Computed values

We ran OFR2 on a neutral vacant Al site (VAl) (next to 4 Al, 4 Ir and 4 Pt) in IrPt2Al3 (I4/mmm) (supercell size: 24 atoms) (remark: doubtful) and found that its density of states within about 0.4 eV of the Fermi level is 0.228 states/eV per atom.

We ran HISS on a neutral vacant Te site (VTe) (site 2 of 3) in Pt3PdTe8 (C2/m) (supercell size: 36 atoms) and found that its density of states within about 0.4 eV of the Fermi level is 0.302 states/eV per atom.

We ran OFR2 on a Ta substitutional on Zr (TaZr) in ZrCu5 (P6/mmm) (site fraction 1/6) and found that its density of states within about 0.4 eV of the Fermi level is 0.700 states/eV per atom.

We ran PBEsol on AgPd5Al (P1) and found that its density of states within about 0.4 eV of the Fermi level is 0.682 states/eV per atom and its energy of mixing from Ag6Al and Pd6Al in the R-3 structure is -25.84 meV/atom.

We ran r2SCAN+SOC on the neutral H interstitial (H_i) in SrAg4In8 (C2/m) (supercell size: 26 atoms) and found that its density of states within about 0.4 eV of the Fermi level is 0.299 states/eV per atom.

We ran SCAN+rVV10 on Ti3TaGe2Si6 (C222) and found that its density of states within about 0.4 eV of the Fermi level is 0.273 states/eV per atom.

We ran r2SCAN+D3(BJ) on a Mg substitutional on Ta (MgTa) in 2H-TaS2 (P63/mmc) (site fraction 1/8) (remark: doubtful: the cells may differ in a second way, such as a distortion that only some of them made, so their differences needn't come from the stated change) and found that its density of states within about 0.4 eV of the Fermi level is 0.504 states/eV per atom.

When Mg2NiCu3 (R-3m) is calculated with HSE06, the density of states within about 0.4 eV of the Fermi level is 0.272 states/eV per atom.

We ran HSE06 on In8Bi4Se3S (C222) and found that its density of states within about 0.4 eV of the Fermi level is 0.269 states/eV per atom.

We ran LDA on a neutral S vacancy (next to 3 W) in NbW3S4Se4 (P-6m2) (36-atom cell) and found that its density of states within about 0.4 eV of the Fermi level is 0.273 states/eV per atom.

When a Hg substitutional on Al (HgAl) in NbPd2Al (P4/mmm) (site fraction 1/8) is calculated with r2SCAN (remark: doubtful: the average over energy may be far from the value at the Fermi level itself, and can even change the other way), the density of states within about 0.4 eV of the Fermi level is 0.585 states/eV per atom.

We ran r2SCAN+rVV10 on a neutral vacant Rh site (VRh) in Nb6MnRh (Pm-3) (supercell size: 32 atoms) and found that its density of states within about 0.4 eV of the Fermi level is 0.969 states/eV per atom.